Calculated properties

Compound, Space group, Theory, Result
Rb2Pm2PaSe6, C2/m, r2SCAN+rVV10, electron mass (at 4° from the normal to the bc plane) 1.4 m_e; electron mass (along b) 1.6 m_e; electron mass (at 4° from c) 2.0 m_e
BaMgF6, C2/m, r2SCAN, electron mass (at 21° from c) 3.3 m_e; electron mass (along b) 6.3 m_e; electron mass (at 8° from [101]) 28 m_e
BaPb3S4, Cmmm, r2SCAN+rVV10, electron mass (along c) 0.15 m_e; electron mass (along a) 0.16 m_e; electron mass (along b) 0.75 m_e
Ag2MgGaF7, Imma, r2SCAN, electron mass (along a) 0.52 m_e; electron mass (along b) 0.55 m_e; electron mass (along c) 0.57 m_e
Cd2ClF3, Cmcm, r2SCAN, electron mass (along b) 0.36 m_e; electron mass (along c) 0.38 m_e; electron mass (along a) 0.47 m_e
C15H15BrN4, P2_1/m, r2SCAN+rVV10, electron mass (along b) 2.6 m_e; electron mass (along c) 14 m_e; electron mass (normal to the bc plane) 48 m_e
CsK3Cd2Sn2, Pm, r2SCAN, electron mass (along b) 0.31 m_e; electron mass (at 14° from [10−1]) 0.65 m_e; electron mass (at 17° from [101]) 1.9 m_e
Ag2RuF6, P4/mnc, r2SCAN, electron mass (in the ab plane) 16 m_e; electron mass (along c) 28 m_e
C9H11Cl3N2O5, P-1, r2SCAN+rVV10, electron mass (at 10° from b) 12 m_e
Ba4AsPCl2, P2/m, r2SCAN+rVV10, electron mass (at 7° from the normal to the ab plane) 0.45 m_e; electron mass (at 7° from a) 0.48 m_e; electron mass (along b) 0.49 m_e
K4P2S6·4H2O, P2_1/c, r2SCAN, electron mass (along b) 0.57 m_e; electron mass (at 19° from the normal to the bc plane) 0.60 m_e; electron mass (at 19° from c) 3.1 m_e
CaSe2O5, C2/c, r2SCAN, electron mass (at 7° from [10−1]) 1.7 m_e; electron mass (along b) 3.8 m_e; electron mass (at 11° from [101]) 9.8 m_e
CaGeSe2, Pmn21, r2SCAN+rVV10, electron mass (along c) 0.20 m_e; electron mass (along a) 0.31 m_e; electron mass (along b) 24 m_e
CsK2MgBr5, Immm, r2SCAN+rVV10, electron mass (along a) 0.36 m_e; electron mass (along c) 0.37 m_e; electron mass (along b) 0.41 m_e
C24H26N4O6S2, P-1, r2SCAN+rVV10, electron mass (along b) 6.3 m_e
CaBi2O4, C2/m, r2SCAN, electron mass (at 14° from the normal to the bc plane) 0.36 m_e; electron mass (along b) 0.45 m_e; electron mass (at 14° from c) 1.1 m_e
LiTmSiO4, Pnma, r2SCAN, electron mass (along a) 0.52 m_e; electron mass (along b) 0.54 m_e; electron mass (along c) 0.56 m_e
Ba2PdIrO6, I4/m, r2SCAN, electron mass (in the ab plane) 1.9 m_e; electron mass (along c) 2.9 m_e
C7H11NO7, P2_1, r2SCAN+rVV10, electron mass (along b) 16 m_e
RbK2YF6, P2_1/c, r2SCAN, electron mass (at 21° from [101]) 0.57 m_e; electron mass (at 13° from [10−1]) 0.58 m_e; electron mass (along b) 0.61 m_e
CaLaCoO4, I4mm, r2SCAN+U, electron mass (in the ab plane) 0.40 m_e
C12H16N2OS, P-1, r2SCAN+rVV10, electron mass (at 4° from b) 1.8 m_e; electron mass (at 22° from [101]) 11 m_e; electron mass (at 7° from [10−1]) 38 m_e
Na2BiSnBr8, P2/m, r2SCAN+rVV10, electron mass (at 5° from [101]) 1.1 m_e; electron mass (along b) 8.2 m_e; electron mass (at 8° from [10−1]) 11 m_e
Rb2AuCl, Cmcm, r2SCAN+rVV10, electron mass (along a) 0.30 m_e; electron mass (along c) 0.51 m_e